DFT results

| formula | system | functional | result |
|---|---|---|---|
| third transition state in the aqueous cleavage of the Si-As bond of SiH2(OH)-AsH2 (a cluster model of arsenic-doped silicon) by HF with H3O⁺ | 3 further explicit waters, etchant at 1 mol/L, its parts already together, associative path; at this point: H transfer | B3LYP-D4/C-PCM | Si-As distance (bond to the leaving group) 2.474 Å; magnitude of the imaginary frequency 496 cm-1 |
| second intermediate in the aqueous cleavage of the Si-As bond of SiH2(OH)-AsH2 (a cluster model of arsenic-doped silicon) by F⁻ with NH4⁺ | 3 further explicit waters, etchant at 1 mol/L, its parts already together, associative path; at this point: with the bond broken and a new group on the center | B3LYP-D4/C-PCM | Si-As distance (bond to the leaving group) 4.224 Å; Si-F distance (new bond) 1.638 Å; angle between the new bond and the bond to the leaving group 94 degrees |